Simulation summary

α-cristobalite SiO2(101) with 4.9 single silanols per nm², surface O atom (bonded to Si, and to Ge of the adsorbate; 0.1 Å below the adsorbate-free surface's top heavy atom) beside the adsorbed product of the step Ge-O-H* + Hf(NMe2)4 → Ge-O-Hf(NMe2)3* + HNMe2 (earlier: GeCl4 binds at O-H and loses Cl as HCl, then H2O replaces the grafted group's Cl with OH, releasing HCl (three times)), coverage 0.61 per nm² by r2SCAN ΔSCF on r2SCAN+rVV10 geometries (remark: its lab check passed, but had no case like this; the product may have lower forms) => O 1s XPS binding energy referred to the vacuum level of the surface before adsorption and calibrated to a single measured peak 537.35 eV, O 1s binding energy shift relative to the substrate peak -0.62 eV, initial-state component of the O 1s binding energy shift with respect to the substrate line -0.27 eV, final-state (screening) contribution to the O 1s binding energy shift from the substrate line -0.35 eV
clean m-HfO2(-111), surface O atom (bonded to 2 Hf, and to W of the adsorbate; level with the adsorbate-free surface's top heavy atom) beside intact adsorbed WF6, θ = 0.76 nm⁻² by r2SCAN ΔSCF on r2SCAN+rVV10 geometries (remark: its lab check passed, but had no case like this; at best metastable, as a reacted form is lower) => O 1s XPS binding energy referred to the vacuum level of the surface before adsorption and calibrated to a single measured peak 536.73 eV, O 1s binding energy shift relative to the substrate peak 1.24 eV, initial-state component of the O 1s binding energy shift with respect to the substrate line 0.95 eV, final-state (screening) contribution to the O 1s binding energy shift from the substrate line 0.29 eV
hydroxylated α-Al2O3(0001) (15.3 bridging OH/nm²), surface O atom (bonded to 2 Al, and to Hf of the adsorbate; accepting an H bond from O; 0.1 Å above the adsorbate-free surface's top heavy atom; one of 2 alike) beside the adsorbed product of the step O-H* + O-Hf(OH)3* → (O)2Hf(OH)2* + H2O (earlier: HfCl4 binds at O-H and loses Cl as HCl, then H2O replaces the grafted group's Cl with OH, releasing HCl (three times)), θ = 0.73 nm⁻² by PBEsol ΔSCF on r2SCAN+rVV10 geometries (remark: its lab check passed, but had no case like this; the product may have lower forms) => O 1s XPS binding energy referred to the vacuum level of the surface before adsorption and calibrated to a single measured peak 534.17 eV, O 1s binding energy shift relative to the substrate peak -0.17 eV